DFT results

According to DFT-PBE, a tetragonal Cd$_3$STe$_2$(100) slab in I$\bar{4}$m2, No. 119 (film thickness 4.5 Å) has a mean NN distance of 2.644 Å, a film thickness (nucleus to nucleus) of 3.711 Å and a shortest interatomic distance d$_{min}$ of 2.472 Å. According to revPBE+D3(BJ), the (11-20) surface of SnGe3 in R3m (4.2 Å film, hydrogen-capped) has an electron affinity χ of 3.3 eV. According to hybrid DFT (HSE06), trigonal Te in P3$_2$21, No. 154 has a calculated direct band gap of 0.607 eV. Experiment gives it a band gap of 0.33 eV (0 K, direct). At the DFT (r2SCAN) level, rhombohedral RuCuAl$_4$ in R$\bar{3}$m, No. 166 shows a cell length a of 4.078 Å, a cell length c of 20.33 Å, a crystal density of 4.638 g/cm³, a mean NN distance of 2.500 Å and a shortest interatomic distance d$_{min}$ of 2.497 Å.